When antimony at the molybdenum position (Sb(Mo)) in 2H-molybdenum(IV) selenide (substituted fraction x = 1/8) is calculated with rev-vdW-DF2, the substitution energy is 4.6 eV.